Simulation summary

(010)-oriented ZrGe surface [Cmcm], 20.1 Å thick by r2SCAN → density of states within about 0.2 eV of the Fermi energy 0.499 states/eV per atom
(001)-oriented WInO4 surface [P2_1/c], 8.0 Å thick by HSE06 → density of states within about 0.2 eV of the Fermi energy 0.196 states/eV per atom
Sc2ZnN [Cmcm], (001) surface, 4.4 Å film by PBEsol → density of states within about 0.2 eV of the Fermi energy 0.831 states/eV per atom
(11-20)-oriented MgAu2AgAl2 surface [P-3m1], 9.0 Å thick by N12 (remark: doubtful) → density of states within about 0.2 eV of the Fermi energy 0.385 states/eV per atom
Ag2HgSiSe3Te [Cm] by PBEsol → density of states within about 0.2 eV of the Fermi energy 0.064 states/eV per atom, Hill shear modulus 14.51 GPa, Hill Young's modulus E_H 39.46 GPa, ν (Hill average) 0.359, polycrystalline P-wave velocity 3.219 km/s, shear sound speed (polycrystalline) 1.508 km/s
AgSO4 [I-4] by LDA → density of states within about 0.2 eV of the Fermi energy 0.613 states/eV per atom, Hill shear modulus 21.26 GPa, Hill Young's modulus E_H 52.79 GPa, C11 98.20 GPa, C12 3.44 GPa, C13 27.18 GPa
(11-20)-oriented AgCrTe2 surface [R-3m], 3.9 Å thick by HSE06 (remark: doubtful) → density of states within about 0.2 eV of the Fermi energy 0.232 states/eV per atom
(100)-oriented TiNbSb surface [P4/nmm], 8.8 Å thick by PBEsol → density of states within about 0.2 eV of the Fermi energy 0.958 states/eV per atom